DFT results

| Compound | Symmetry | Functional | Inverse range of the screening [Å⁻¹] |
|---|---|---|---|
| BaSnTe₂ | R3̄m, no. 166 | a fit to the RPA's screening (on r²SCAN's bands) | 1.13 |
| YCl3 | P63/m | a fit to the RPA's screening (on r²SCAN's bands) | 1.33 |
| defect chalcopyrite mercury thiogallate | - | a fit to the RPA's screening (on r²SCAN's bands) | 1.24 |
| Ag₃TeSe₃Cl | R3m, no. 160 | a fit to the RPA's screening (on r²SCAN's bands) | 1.20 |
| Ba₃AsBr₃ | Pm3̄m, no. 221 | a fit to the RPA's screening (on r²SCAN's bands) | 1.10 |
| rhombohedral barium titanate | - | a fit to the RPA's screening (on r²SCAN's bands) | 1.44 |
| Cs₂NaAlP₂ | Ibam, no. 72 | a fit to the RPA's screening (on r²SCAN's bands) | 1.15 |
| TlAlSe₂ | I4/mcm, no. 140 | a fit to the RPA's screening (on r²SCAN's bands) | 1.18 |
| LiSrAs | Pnma | a fit to the RPA's screening (on r²SCAN's bands) | 1.20 |
| NaLiS | P6₃/mmc, no. 194 | a fit to the RPA's screening (on r²SCAN's bands) | 1.18 |
| Li₃ClF₆ | Cm, no. 8 | a fit to the RPA's screening (on r²SCAN's bands) | 1.39 |
| SnB₂O₃F₂ | P31m, no. 157 | a fit to the RPA's screening (on r²SCAN's bands) | 1.44 |
| CsTl₇(TeO₃)₄ | P1, no. 1 | a fit to the RPA's screening (on r²SCAN's bands) | 1.22 |
| rubidium germanium bromide (RbGeBr₃) | R3m, no. 160 | a fit to the RPA's screening (on r²SCAN's bands) | 1.08 |
| SbPI₆ | R3, no. 146 | a fit to the RPA's screening (on r²SCAN's bands) | 1.13 |
| CaZnBeN2 | P3m1 | a fit to the RPA's screening (on r²SCAN's bands) | 1.42 |
| LiBiS₂ | I4₁/amd, no. 141 | a fit to the RPA's screening (on r²SCAN's bands) | 1.19 |
| Cs2Al[B(OH)4](OH)4 | P-4 | a fit to the RPA's screening (on r²SCAN's bands) | 1.33 |
| Na₃AgCl₄ | Pm3̄m, no. 221 | a fit to the RPA's screening (on r²SCAN's bands) | 1.26 |
| GeSeS | Cc, no. 9 | a fit to the RPA's screening (on r²SCAN's bands) | 1.18 |
| TlSiH₂Cl | P2₁/m, no. 11 | a fit to the RPA's screening (on r²SCAN's bands) | 1.14 |
| K3SbS4 | I-43m | a fit to the RPA's screening (on r²SCAN's bands) | 1.20 |
| Cs₂Sr₂BiAs | P4mm, no. 99 | a fit to the RPA's screening (on r²SCAN's bands) | 1.07 |
| magnesium indium selenide (MgIn₂Se₄) | R3̄m, no. 166 | a fit to the RPA's screening (on r²SCAN's bands) | 1.17 |
| K2TlCl3 | P4/mmm | a fit to the RPA's screening (on r²SCAN's bands) | 1.27 |
| CsAsS₂O₈ | P1, no. 1 | a fit to the RPA's screening (on r²SCAN's bands) | 1.33 |
| Zn2GaAsTe2 | Imm2 | a fit to the RPA's screening (on r²SCAN's bands) | 1.17 |
| KCd4P3 | R-3m | a fit to the RPA's screening (on r²SCAN's bands) | 1.21 |
| gallium antimonide (GaSb) | - | a fit to the RPA's screening (on r²SCAN's bands) | 1.15 |
| GaPSeS₃ | P1, no. 1 | a fit to the RPA's screening (on r²SCAN's bands) | 1.24 |
| ordered Ga₂Ge₀.₅Si₀.₅Te | I4̄, no. 82 | a fit to the RPA's screening (on r²SCAN's bands) | 1.16 |
| In(SH)S | Pmn2₁, no. 31 | a fit to the RPA's screening (on r²SCAN's bands) | 1.23 |